{"compound": "CsAsH", "space_group": "C2/m", "method": "HSE", "effective mass of electrons [m_e]": 0.44}
{"compound": "Hf2Mn3Ga", "space_group": "R-3m", "method": "r²SCAN", "mean density of states in a window of roughly ±0.4 eV centred on E_F [states/eV per atom]": 0.933}
{"compound": "Sc2Co6B", "space_group": "Fm-3m", "method": "GGA-PBEsol", "length of lattice vector a [angstrom]": 7.395}
{"compound": "Hf3TaAl2C2", "space_group": "P3m1", "system": "neutral Hf-site vacancy (site 1 of 3), 32-atom cell", "method": "GGA-PBEsol", "mean density of states in a window of roughly ±0.4 eV centred on E_F [states/eV per atom]": 0.381}
{"compound": "Sn3Ge2S5Se5", "space_group": "Cm", "system": "sheet, 1 layer", "method": "r2SCAN+D3(BJ)", "average nearest-neighbor distance [angstrom]": 2.530, "out-of-plane distance between the outermost atoms [angstrom]": 3.158, "length of lattice vector a [angstrom]": 3.658, "unit-cell edge length b [angstrom]": 31.52}
{"compound": "Nb3Te", "space_group": "Pm-3n", "system": "Re substituting for Nb, 1 in 24", "method": "HSE", "mean density of states in a window of roughly ±0.4 eV centred on E_F [states/eV per atom]": 0.433}
{"compound": "CaEuFe4Si4", "space_group": "Cmmm", "method": "PET-OMat-S (machine-learned potential)", "B_0 [GPa]": 93}
{"compound": "Zr2PdSi2", "space_group": "Immm", "system": "(100) face, 3.8 Å film", "method": "GGA-PBEsol", "WF [eV]": 3.89}
{"compound": "MgGeP2O8", "space_group": "C2/m", "system": "neutral interstitial H, 48-atom cell", "method": "GGA-PBEsol", "remark": "doubtful", "total spin magnetic moment of the cell [Bohr magnetons]": 0.407, "largest local spin magnetic moment μ_spin [Bohr magnetons]": 0.045}
{"compound": "AlNbO4", "space_group": "P2", "system": "F substituting for O (site 4 of 6), 1 in 24", "method": "r2SCAN+D3(BJ)-ATM", "theoretical widest band gap in the vicinity of the Fermi level [eV]": 2.494, "theoretical energy separation between the highest filled and lowest empty states [eV]": 1.153}
{"compound": "MgCdZnSe3", "space_group": "Imm2", "system": "(010) face, 8.3 Å film", "method": "PET-OMat-S (machine-learned potential)", "surface energy [J m⁻²]": 0.32}
{"compound": "LaRu2AlO6", "space_group": "Pmn21", "system": "Y substituting for La, 1 in 4", "method": "HSE", "remark": "doubtful: the average over energy may be far from the value at the Fermi level itself, and can even change the other way", "mean density of states in a window of roughly ±0.4 eV centred on E_F [states/eV per atom]": 0.141}
{"compound": "HRhS2", "space_group": "Pmn2_1", "system": "nanosheet, 3 layers", "method": "TPSS", "ionization potential (IP) [eV]": 5.36}
{"compound": "ordered AlP0.625As0.375", "space_group": "Cm", "system": "Se atom occupying a P lattice site (site 3 of 4), 1 in 10", "method": "HSE", "theoretical widest band gap in the vicinity of the Fermi level [eV]": 2.259, "theoretical energy separation between the highest filled and lowest empty states [eV]": 0.000}
{"compound": "Ba3SrSi8", "space_group": "P-3m1", "method": "r²SCAN", "B_0 [GPa]": 57}
{"compound": "BaAuBiSe3", "space_group": "P21/m", "system": "(100) surface, 8.4 Å film", "method": "r²SCAN", "WF [eV]": 4.46}